DFT results

* Zr2FeCo (space group P4/mmm): r²SCAN plasma frequency 5.06 eV, rms Fermi velocity 5.63 ×10⁵ m/s, resistivity times mean free path 11.2 ×10⁻¹⁶ Ω m², lowest plasma frequency 5.03 eV, highest plasma frequency 5.13 eV, resistivity times mean free path along best axis 10.9 ×10⁻¹⁶ Ω m²
* rhombohedral Zr2Co3Ni intermetallic (space group R-3m): r²SCAN plasma frequency 3.43 eV, rms Fermi velocity 2.67 ×10⁵ m/s, resistivity times mean free path 12.0 ×10⁻¹⁶ Ω m², lowest plasma frequency 3.42 eV, highest plasma frequency 3.44 eV, resistivity times mean free path along best axis 11.8 ×10⁻¹⁶ Ω m²
* Sc4Cu2AuZn (space group R-3m): r²SCAN plasma frequency 4.52 eV, rms Fermi velocity 4.62 ×10⁵ m/s, resistivity times mean free path 11.5 ×10⁻¹⁶ Ω m², lowest plasma frequency 4.33 eV, highest plasma frequency 4.62 eV, resistivity times mean free path along best axis 11.2 ×10⁻¹⁶ Ω m²
* tetragonal MgZrPd6 intermetallic (space group P4/mmm): r²SCAN plasma frequency 4.37 eV, rms Fermi velocity 4.22 ×10⁵ m/s, resistivity times mean free path 12.5 ×10⁻¹⁶ Ω m², lowest plasma frequency 3.60 eV, highest plasma frequency 4.71 eV, resistivity times mean free path along best axis 11.5 ×10⁻¹⁶ Ω m²
* rhombohedral Sc4Pd2CuZn intermetallic (space group R-3m): r²SCAN plasma frequency 4.59 eV, rms Fermi velocity 4.85 ×10⁵ m/s, resistivity times mean free path 12.1 ×10⁻¹⁶ Ω m², lowest plasma frequency 4.55 eV, highest plasma frequency 4.61 eV, resistivity times mean free path along best axis 12.0 ×10⁻¹⁶ Ω m²
* Y2AgSi (space group Amm2): r²SCAN plasma frequency 2.56 eV, rms Fermi velocity 3.57 ×10⁵ m/s, resistivity times mean free path 28.6 ×10⁻¹⁶ Ω m², lowest plasma frequency 1.83 eV, highest plasma frequency 3.47 eV, resistivity times mean free path along best axis 16.8 ×10⁻¹⁶ Ω m²
* tetragonal Ba2Pd3InGa4 intermetallic (space group P-4m2): r²SCAN plasma frequency 3.86 eV, rms Fermi velocity 4.24 ×10⁵ m/s, resistivity times mean free path 15.3 ×10⁻¹⁶ Ω m², lowest plasma frequency 2.54 eV, highest plasma frequency 4.37 eV, resistivity times mean free path along best axis 12.1 ×10⁻¹⁶ Ω m²
* orthorhombic Ti3NbIn2 intermetallic (space group Cmmm): r²SCAN plasma frequency 1.95 eV, rms Fermi velocity 2.24 ×10⁵ m/s, resistivity times mean free path 30.5 ×10⁻¹⁶ Ω m², lowest plasma frequency 1.73 eV, highest plasma frequency 2.20 eV, resistivity times mean free path along best axis 25.9 ×10⁻¹⁶ Ω m²
* tetragonal InBi intermetallic (space group P4/nmm): r2SCAN+rVV10 plasma frequency 3.52 eV, rms Fermi velocity 7.76 ×10⁵ m/s, resistivity times mean free path 32.8 ×10⁻¹⁶ Ω m², lowest plasma frequency 2.87 eV, highest plasma frequency 3.80 eV, resistivity times mean free path along best axis 29.6 ×10⁻¹⁶ Ω m²
* tetragonal TiPtCuAu intermetallic (space group I-4m2): r²SCAN plasma frequency 2.05 eV, rms Fermi velocity 2.67 ×10⁵ m/s, resistivity times mean free path 41.8 ×10⁻¹⁶ Ω m², lowest plasma frequency 1.17 eV, highest plasma frequency 2.37 eV, resistivity times mean free path along best axis 33.9 ×10⁻¹⁶ Ω m²
* La2Pt3P (space group Fmmm): r²SCAN plasma frequency 2.09 eV, rms Fermi velocity 3.20 ×10⁵ m/s, resistivity times mean free path 40.7 ×10⁻¹⁶ Ω m², lowest plasma frequency 2.02 eV, highest plasma frequency 2.17 eV, resistivity times mean free path along best axis 35.4 ×10⁻¹⁶ Ω m²
* orthorhombic YScAu intermetallic (space group Pnma): r²SCAN plasma frequency 2.04 eV, rms Fermi velocity 2.68 ×10⁵ m/s, resistivity times mean free path 36.2 ×10⁻¹⁶ Ω m², lowest plasma frequency 1.72 eV, highest plasma frequency 2.38 eV, resistivity times mean free path along best axis 31.6 ×10⁻¹⁶ Ω m²
* tetragonal TaNiIr2 intermetallic (space group P4/mmm): r²SCAN plasma frequency 4.12 eV, rms Fermi velocity 5.23 ×10⁵ m/s, resistivity times mean free path 16.4 ×10⁻¹⁶ Ω m², lowest plasma frequency 3.51 eV, highest plasma frequency 4.39 eV, resistivity times mean free path along best axis 14.4 ×10⁻¹⁶ Ω m²
* tetragonal zirconium iron cobalt germanide ZrFeCoGe2 (space group I-4m2): r²SCAN plasma frequency 2.83 eV, rms Fermi velocity 3.33 ×10⁵ m/s, resistivity times mean free path 21.9 ×10⁻¹⁶ Ω m², lowest plasma frequency 2.71 eV, highest plasma frequency 3.05 eV, resistivity times mean free path along best axis 21.6 ×10⁻¹⁶ Ω m²
* tetragonal CaSc2Rh3 intermetallic (space group P4/mmm): r²SCAN plasma frequency 5.40 eV, rms Fermi velocity 7.95 ×10⁵ m/s, resistivity times mean free path 14.1 ×10⁻¹⁶ Ω m², lowest plasma frequency 5.26 eV, highest plasma frequency 5.65 eV, resistivity times mean free path along best axis 12.9 ×10⁻¹⁶ Ω m²
* monoclinic TiTaNb3 intermetallic (space group C2/m): r²SCAN plasma frequency 5.03 eV, rms Fermi velocity 3.51 ×10⁵ m/s, resistivity times mean free path 7.54 ×10⁻¹⁶ Ω m², lowest plasma frequency 4.40 eV, highest plasma frequency 5.76 eV, resistivity times mean free path along best axis 6.11 ×10⁻¹⁶ Ω m²
* monoclinic Mg8Rh2Cu intermetallic (space group C2/m): r²SCAN plasma frequency 5.02 eV, rms Fermi velocity 7.22 ×10⁵ m/s, resistivity times mean free path 14.8 ×10⁻¹⁶ Ω m², lowest plasma frequency 4.87 eV, highest plasma frequency 5.19 eV, resistivity times mean free path along best axis 14.0 ×10⁻¹⁶ Ω m²
* CsCl-type TbTl: r²SCAN plasma frequency 4.28 eV, rms Fermi velocity 5.20 ×10⁵ m/s, resistivity times mean free path 19.6 ×10⁻¹⁶ Ω m²
* Mg3Ag (space group Pmmn): r²SCAN plasma frequency 6.93 eV, rms Fermi velocity 11.1 ×10⁵ m/s, resistivity times mean free path 11.8 ×10⁻¹⁶ Ω m², lowest plasma frequency 6.89 eV, highest plasma frequency 7.01 eV, resistivity times mean free path along best axis 11.7 ×10⁻¹⁶ Ω m²
* monoclinic Ca3CuSn3 intermetallic (space group C2/m): r²SCAN plasma frequency 2.60 eV, rms Fermi velocity 5.19 ×10⁵ m/s, resistivity times mean free path 39.4 ×10⁻¹⁶ Ω m², lowest plasma frequency 1.75 eV, highest plasma frequency 3.53 eV, resistivity times mean free path along best axis 23.0 ×10⁻¹⁶ Ω m²
* Y8GeP3Te3 (space group R-3m): r2SCAN+rVV10 plasma frequency 2.85 eV, rms Fermi velocity 4.47 ×10⁵ m/s, resistivity times mean free path 29.4 ×10⁻¹⁶ Ω m², lowest plasma frequency 1.99 eV, highest plasma frequency 3.19 eV, resistivity times mean free path along best axis 23.9 ×10⁻¹⁶ Ω m²
* tetragonal lanthanum nickel palladium phosphide La2Ni4PdP3 (space group P-4m2): r²SCAN plasma frequency 3.15 eV, rms Fermi velocity 3.02 ×10⁵ m/s, resistivity times mean free path 16.2 ×10⁻¹⁶ Ω m², lowest plasma frequency 1.80 eV, highest plasma frequency 3.64 eV, resistivity times mean free path along best axis 12.4 ×10⁻¹⁶ Ω m²
* tetragonal lanthanum cobalt silicide LaCo8Si5 (space group I4/mcm): r²SCAN plasma frequency 2.16 eV, rms Fermi velocity 2.58 ×10⁵ m/s, resistivity times mean free path 29.4 ×10⁻¹⁶ Ω m², lowest plasma frequency 1.90 eV, highest plasma frequency 2.28 eV, resistivity times mean free path along best axis 26.6 ×10⁻¹⁶ Ω m²
* tetragonal iron nickel germanide FeNi9Ge2 (space group P4/mmm): r²SCAN plasma frequency 2.49 eV, rms Fermi velocity 2.45 ×10⁵ m/s, resistivity times mean free path 26.1 ×10⁻¹⁶ Ω m², lowest plasma frequency 2.07 eV, highest plasma frequency 2.68 eV, resistivity times mean free path along best axis 23.1 ×10⁻¹⁶ Ω m²